Crystal	Space group	Method	Relative energy E_rel (reference: P63mc structure) [meV atom⁻¹]
3C-SiC	F-43m	Vashishta (force field)	-9.62